Computed values

DFT-PBEsol gives Y3Ni2MnAl3 (P-62m, No. 189) (biaxially strained by -0.75% in the (0001) plane) a net spin moment of 0.33 μ_B/atom. DFT-PBEsol gives CuV2O6 (P-1, No. 2) (uniaxially strained by +2% along [001], zero transverse strain) a net spin moment of 0.11 μ_B/atom. DFT-PBEsol predicts that HfV (Pm-3m, No. 221) (up-up-down-down antiferromagnetic order) has a net spin moment of 0.00 μ_B/atom. DFT (r2SCAN) gives MgV3N (Pm-3m, No. 221) a net spin moment of 0.53 μ_B/atom. r2SCAN+SOC gives FeMg6Ge2 (P-62m, No. 189) a net spin moment of 0.21 μ_B/atom. LAK gives FeSeSN3Cl2 (P-1, No. 2) a net spin moment of 0.38 μ_B/atom. BEEF-vdW predicts that CdFeC2O6 (R-3, No. 148) has a net spin moment of 0.40 μ_B/atom. BEEF-vdW gives Pu2InSi (P4/mmm, No. 123) (remark: not the ground state) a net spin moment of 0.00 μ_B/atom. r2SCAN+rVV10 predicts that FePt3 (I4/mmm, No. 139) has a net spin moment of 1.07 μ_B/atom. In the lab, FePt3 (disordered fcc, Fm-3m) shows a saturation moment per atom of 1 μB (disordered by cold working, low temperature). DFT-PBEsol predicts that Fe2Ni3Cu (P4/mmm, No. 123) (biaxially strained by +0.75% in the (110) plane) has a net spin moment of 1.10 μ_B/atom. DFT (r2SCAN) predicts that Pt3Ni5 (R-3m, No. 166) (pressure: 2.5 GPa) has a net spin moment of 0.62 μ_B/atom. PBEsol+SOC gives MnFePd2 (I4/mmm) (on the lattice of TiFePd2) a net spin moment of 1.86 μ_B/atom. hybrid DFT (HSE06) gives TiWAl10 (P312, No. 149) a net spin moment of 0.11 μ_B/atom. DFT (r2SCAN) predicts that Mn4CoIr7 (C2, No. 5) (remark: not the ground state) has a net spin moment of 0.99 μ_B/atom. PBE0 gives CsMnCl3 (Pm-3m, No. 221) a net spin moment of 0.00 μ_B/atom. DFT-PBEsol gives Fe7Pt (P4/mmm, No. 123) a net spin moment of 2.29 μ_B/atom.